Within RPBE, a single niobium adatom at an A-type step, with its square microfacet, on Os(0001) (remark: the same calculation in r2SCAN+rVV10 missed its lab check on barriers) is found to have an Ea for hopping on the upper terrace of 0.524 eV, an energy barrier for hops parallel to the step, at its lower edge of 1.068 eV, a step-descent barrier by hopping, from the upper step edge of 0.939 eV, an ESB for a descending hop (descent transition state relative to terrace transition state) of 0.596 eV, an interlayer diffusion barrier by the exchange (push-out) mechanism, from the upper step edge of 0.851 eV and a step-edge (Ehrlich–Schwoebel) barrier for interlayer exchange, descent saddle minus terrace saddle of 0.507 eV.